Simulation summary

At the DFT (PBEsol) level, Ti6AlSb [Pm-3] shows a net magnetization of 0.0 Bohr magnetons per atom.

According to r2SCAN+rVV10, the lithium calcium chloride Li6CaCl8 [Fm-3m, cubic] has a net magnetization of 0.0 Bohr magnetons per atom.

According to r2SCAN+rVV10, La3O3Se [R-3, rhombohedral] has a net magnetization of 0.0 Bohr magnetons per atom.

At the r2SCAN meta-GGA level, the Ta-Sn compound Ta3Sn [Fm-3m, cubic] shows a net magnetization of 0.0 Bohr magnetons per atom.